Compound & Symmetry & Case & Functional & Result \\
\hline
SnLi$_{4}$ & R$\bar{3}$m, rhombohedral & - & r2SCAN+rVV10 & magnetization M 0.00 μB/atom \\
BaNb8O14 & P-3m1 & - & r2SCAN & calculated E$_{gap}$ 0.00 eV \\
AuCu$_{4}$PdSb(001) surface & I4/mmm, tetragonal & slab: large & RPBE & S adsorption energy (RPBE) 0.25 eV \\
TaGaF$_{6}$ & R$\bar{3}$, rhombohedral & - & r2SCAN & V/N 15.1 Å3/atom \\